With r²SCAN+rVV10, we obtain for Ba3SrCl8 [I4/mmm] a hole effective mass in the ab plane of 1.4 m0 and a c-axis hole effective mass of 1.4 m0.
With DFT-r2SCAN, we obtain for Ra2B2O5 [#2] a hole effective mass mh* at 20° from the (001) normal of 2.0 m0, an effective mass of holes at 24° to the b-axis of 3.9 m0 and a valence-band hole effective mass at an angle of 16° to a of 8.6 m0.
With DFT-r2SCAN, we obtain for ZnRu2O6 [#136] a hole effective mass in the ab plane of 2.1 m0.
With DFT-r2SCAN, we obtain for SrRu2O6 [#162] a hole effective mass in the ab plane of 1.2 m0 and a c-axis hole effective mass of 10 m0.
Calculations on Na3HBrCl [#11] with r²SCAN+rVV10 yield a m*h (∥ [101]) of 7.1 m0 and a hole effective mass along b of 7.1 m0.
Calculations on BaDy2CoO5 [#71] with r²SCAN+U yield an effective hole mass parallel to a of 2.1 m0, a c-axis hole effective mass of 10 m0 and a hole effective mass along b of 22 m0.
Calculations on BaNbAsO6 [#149] with DFT-r2SCAN yield a hole effective mass in the ab plane of 2.5 m0 and a c-axis hole effective mass of 1.4 m0.
With DFT-r2SCAN, we obtain for KNbS2 [#194] a hole effective mass in the ab plane of 0.67 m0 and a c-axis hole effective mass of 0.42 m0.
Calculations on Na3Pb2PaTe6 [#12] with r²SCAN+rVV10 yield an effective hole mass parallel to a of 0.36 m0, a hole effective mass along b of 0.61 m0 and an effective mass of holes along c* of 1.8 m0.
With r²SCAN+U, we obtain for Rb2LiTiF6 [#71] a c-axis hole effective mass of 15 m0, an effective hole mass parallel to a of 29 m0 and a hole effective mass along b of 34 m0.
With DFT-r2SCAN, we obtain for NaBa4B10O18ClF2 [P21/c] a valence-band hole effective mass at an angle of 6° to a of 3.1 m0, a hole effective mass along b of 8.0 m0 and a hole effective mass mh* at 6° from the (001) normal of 18 m0.
With r²SCAN+rVV10, we obtain for Tl2ScInBr6 [#148] a hole effective mass in the ab plane of 1.4 m0 and a c-axis hole effective mass of 2.3 m0.